Simulation summary

Calculations on interstitial O in amorphous InGaZnO4 of low density (5.53 g/cm³) with HISS (remark: a learned potential made the glass; not checked against measurements, and a related check on crystals missed) yield a standard deviation of the (0/-2) charge transition level over sites of 0.32 eV and a σ[ε(0/-2) − EV] over sites of 0.38 eV.
Calculations on one As atom replacing one Si atom at the (0001)-plane stacking fault SF(4,1) in silicon carbide [#186] (4H, Zhdanov sequence running toward the Si face, q = +1, with respect to the same defect at the bulk cubic site on the polar fault's low-energy side) with r2SCAN (VASP) (remark: not checked against measurements; uncertain by about 0.005 eV from the potential step across the fault) yield an E_seg (cubic stacking, 0.3 Å from the fault midplane toward the cation face) of 0.089 eV, a relative energy of the site in a cubic-stacked layer 2.2 Å from the fault centre towards the anion-terminated face of 0.021 eV, an E_seg (hexagonal stacking, 2.8 Å from the fault midplane toward the cation face) of 0.134 eV, a relative energy of the site in a cubic-stacked layer 4.7 Å from the fault centre towards the anion-terminated face of -0.004 eV and an E_seg (hexagonal stacking, 10.4 Å from the fault midplane toward the cation face) of 0.068 eV.
Calculations on MoO2Cl2 adsorbed on bare monoclinic HfO2(001) (coverage 0.95 per nm², reacted: split into MoO2Cl (on Hf and O) and Cl (on Hf), 1 Mo-Cl bond opened) with RPBE-D3//r2SCAN+rVV10 (remark: not checked against measurements; the surface is metastable, as it has a lower form; other products may be lower) yield a reactive chemisorption energy, gas-phase reference (negative = exothermic) of -3.18 eV.
With B2GP-PLYP-D3(BJ)//ωB97X-D3(BJ), we obtain for the gas-phase ion-pair formation e⁻ + W(CO)5(CNMe) → W(CO)4(CNMe)⁻ + CO⁺ + e⁻ (CNMe: methyl isocyanide) (remark: not checked against measurements) a thermochemical threshold at 0 K of 14.39 eV.
Calculations on CoF(CO)⁻ formation through loss of neutral CO in DEA to gaseous CoF(CO)₂ with r2SCAN-D4//ωB97X-D3(BJ) (remark: not checked against measurements) yield a thermochemical threshold at 0 K of -0.58 eV.
Calculations on bulk GaN (P63mc) in which zinc occupies 2.78% of the gallium positions (impurity density 1.2×10²¹ cm⁻³) (neutral dopants arranged periodically, fixed undoped r2SCAN cell, without spin-orbit interaction) with LAK on r2SCAN geometries (remark: the same calculation in HSE06 missed its lab check) yield a hole optical effective mass along c from the rigid bands of the pristine host at equal carrier density of 1.47 m_e and an optical (conductivity) effective mass of holes normal to the c axis (undoped host, RBA, same carrier density) of 1.45 m_e.
With B3LYP-D4/C-PCM with no outer waters, we obtain for [Cu(C₆H₄NO₂)(H₂O)₄]⁺(aq) (octahedral, doublet, ligand bound by 1 carboxyl O and 1 ring N; ligand, in any protonation state: picolinate) a d(Cu–O_carboxyl) of 1.974 angstrom, a bond length d(Cu–N) to the ligand's ring donor atom of 1.995 angstrom, a shortest Cu–O(water) distance of 2.036 angstrom and a longest Cu–O(aqua) distance of 2.401 angstrom.
With ωB97M-V/C-PCM//B3LYP-D4 with no outer waters and a literature proton hydration energy, we obtain for the aqueous equilibrium [Ce(HO2)(H2O)7]³⁺ ⇌ [Ce(O2)(H2O)6]²⁺ + H2O + H⁺ (ligand, in any protonation state: peroxide) (remark: the same calculation in ωB97M-V/SMD missed its lab check; a structure keeps a stray imaginary mode) a pKa value at 25 °C of -12.3.
Calculations on [Ru(C₂H₃N₃)(H₂O)₅]²⁺(aq) (octahedral, singlet, ligand bound by 1 ring N, protonated at ring N; ligand, in any protonation state: 1,2,4-triazole) with B3LYP-D4/C-PCM with 12 explicit outer waters yield an avg. d(Ru–N_ring) of 2.027 angstrom, a mean bond length ⟨Ru–Ow⟩ of 2.157 angstrom, a H-bond count with outer waters (solute as donor) of 11 and a total number of HBs accepted from the outer solvating waters of 6.
Calculations on a vacancy of N in Si2N2O [Cmc21] (charge -2, spin 1/2, about C1 symmetry, nucleus: Si with 1 O at 1.63 Å and 3 N at 1.72 to 1.74 Å, 5.13 Å from the atom with the most spin) with HSE06 hybrid DFT (remark: the isotropic part lacks core polarization) yield a Fermi-contact hyperfine coupling a for silicon-29 of -42.0 MHz and a ²⁹Si anisotropic hyperfine parameter b (with A∥ = a + 2b) of -1.72 MHz.
With PBEsol + Landauer transport, we obtain for Ni substituting for Al at the Σ3 (111)[1-10] symmetric tilt grain boundary in CsCl-type NiAl (3.52 solute atoms per nm²) (remark: the same calculation in r2SCAN missed its lab check on pure metals' clean boundaries; may not be converged) a ΔγGB (specific resistance change from the clean GB) of 0.354 fΩ m², an AR of 1.03 fΩ m², an average electron reflection coefficient of 52.8 % and a Landauer G/A of 0.5112 ×10¹⁵ S/m².
Calculations on the reaction Al(CH3CH(CH2)CH3)* → Al* + CH3CH(CH2)CH3* on Al/Sc-terminated Al3Sc(111) with harmonic transition-state theory on RPBE//rev-vdW-DF2 yield a log10 of the rate constant of the forward reaction in s⁻¹ at 200 °C of -0.8, a log10 of the rate constant of the forward reaction in s⁻¹ at 300 °C of 1.6, a log10 of the rate constant of the forward reaction in s⁻¹ at 400 °C of 3.3 and a common logarithm of the rate constant of the back reaction in s⁻¹ per site, at 300 °C and unit coverages of 7.1.